Calculated properties

Q: What does r2SCAN give for trigonal GaAl2N2P(11-20) surface (P3m1) (5.0 Å slab)?
A: The surface energy is 1.10 J m-2.

Task: estimate the HISS result for tetragonal V5Al3(100) surface (I4/mmm) (5.5 Å slab) (remark: doubtful: it includes the strain energy of another functional's geometry).
Answer: surface energy 2.29 J m-2

Task: estimate the r2SCAN result for orthorhombic ordered Zr0.5Ti1.5N(010) surface (Amm2) (10.4 Å slab).
Answer: surface energy 2.26 J m-2

Q: What does AM05 give for the (11-20) surface of Ti2In2N (R-3m) (6.2 Å film) (remark: doubtful: it includes the strain energy of another functional's geometry)?
A: The surface energy is 1.47 J m-2.

Q: What does HSE06 give for rhombohedral Y3Se2(11-20) surface (R-3c) (13.7 Å slab) (remark: doubtful: it includes the strain energy of another functional's geometry)?
A: The surface energy is 0.86 J m-2.

Q: What does r2SCAN give for the (001) surface of IrRh (Pmmn) (10.8 Å film)?
A: The surface energy is 2.59 J m-2.

Q: What does PET-MAD-S 1.6 (machine-learned potential) give for tetragonal Cu2AlBSe4(100) surface (I-4) (8.1 Å slab) (remark: doubtful: the cells may differ in a second way, such as a distortion that only some of them made, so their differences needn't come from the stated change)?
A: The surface energy is 0.87 J m-2.

Task: estimate the MACE-MPA-0 (machine-learned potential) result for the (100) surface of Ba2Au5Ga (I4mm) (13.0 Å film) (remark: doubtful: the cells may differ in a second way, such as a distortion that only some of them made, so their differences needn't come from the stated change).
Answer: surface energy 0.56 J m-2

Q: What does PBEsol give for trigonal PbRu2O6(11-20) surface (P-31m) (10.5 Å slab)?
A: The surface energy is 0.82 J m-2.

Q: What does r2SCAN give for orthorhombic PtPd5Cu6(010) surface (Cmmm) (18.9 Å slab)?
A: The surface energy is 1.66 J m-2.

Task: estimate the SevenNet-l3i5 (machine-learned potential) result for the (001) surface of GdRuO4 (P21/c) (7.2 Å film) (remark: not the ground state).
Answer: surface energy 0.88 J m-2

Task: estimate the r2SCAN result for tetragonal MnFe7(100) surface (I4/mmm) (9.9 Å slab) (remark: doubtful).
Answer: surface energy 2.40 J m-2